Formula, Space group, Case, Functional, Remark, Result
CsK2CoO2, I4/mmm, "Ba substituting for Cs, 1 in 5", DFT (PBEsol), doubtful, net spin moment of the cell 9 μB
Ag2Ga2Se3Po, C2, "substitutional arsenic impurity at the selenium site (site 1 of 2), 1 in 12", DFT (PBEsol), doubtful, net spin moment of the cell 0.236 μB; largest spin moment on one atom 0.051 μB
H2InAsO5, P-1, "substitutional cadmium impurity at the indium site, 1 in 4", DFT (PBEsol), -, net spin moment of the cell 1 μB; largest spin moment on one atom 0.376 μB
MoO3-II, P2_1/m, "substitutional ruthenium impurity at the molybdenum site, 1 in 8", r2SCAN meta-GGA, -, net spin moment of the cell 2 μB; largest spin moment on one atom 0.798 μB